Calculated properties

PET-OMAD-S (machine-learned potential) run on Si7Ge9 (space group P3m1) (remark: without LO-TO splitting) finished: highest zone-center phonon = 473 cm-1
SevenNet-0 (machine-learned potential) run on Ba2PtCu (space group R3m) (remark: without LO-TO splitting) finished: highest zone-center phonon = 155 cm-1
PBEsol run on Mg4Bi2O (space group I4/mmm) (remark: without LO-TO splitting) finished: highest zone-center phonon = 344 cm-1
PBEsol run on Ba2LaRuO6 (space group R-3) (remark: not the ground state; without LO-TO splitting) finished: highest zone-center phonon = 730 cm-1
r2SCAN+D3(BJ) run on ZrTaSeTe3 (space group P3m1), +0.5% biaxial strain in the (0001) plane (remark: without LO-TO splitting) finished: highest zone-center phonon = 253 cm-1
SG4 run on Ni3InSn2 (space group P6/mmm), under biaxial strain of +3% in the (0001) plane, other dimensions fixed (remark: without LO-TO splitting) finished: highest zone-center phonon = 238 cm-1
HSE06 run on hcp aluminum (space group P6_3/mmc) (remark: without LO-TO splitting) finished: highest zone-center phonon = 308 cm-1
PBEsol run on ScAl3N4 (space group R3m), +1.5% biaxial strain in the (0001) plane, other dimensions held (remark: without LO-TO splitting) finished: highest zone-center phonon = 783 cm-1
r²SCAN run on monoclinic nickel diphosphide, biaxial ε∥ = -1.5%, (010) plane (remark: without LO-TO splitting) finished: highest zone-center phonon = 483 cm-1
r2SCAN+D4 run on Ca2MgTe3 (space group P-3m1) (remark: without LO-TO splitting) finished: highest zone-center phonon = 248 cm-1
PBEsol run on Sr3Zn3BiAs2H3 (space group R3), at 10 gigapascals (remark: without LO-TO splitting) finished: highest zone-center phonon = 1289 cm-1
PET-MAD-S 1.6 (machine-learned potential) run on TiVW6 (space group P4/mmm) (remark: without LO-TO splitting) finished: highest zone-center phonon = 275 cm-1
r²SCAN run on Ca4Po3Te (space group Pm-3m), +1.2% biaxial strain in the (001) plane (remark: without LO-TO splitting) finished: highest zone-center phonon = 162 cm-1
HSE06 run on Ba2SrHf2O7 (space group I4/mmm) (remark: without LO-TO splitting) finished: highest zone-center phonon = 743 cm-1
PET-MAD-S 1.6 (machine-learned potential) run on BaZnOSe (space group P3m1), on the lattice of BaZnOTe (remark: without LO-TO splitting) finished: highest zone-center phonon = 504 cm-1
MACE-MPA-0 (machine-learned potential) run on inverse perovskite La3InO, at 1 gigapascals (remark: without LO-TO splitting) finished: highest zone-center phonon = 252 cm-1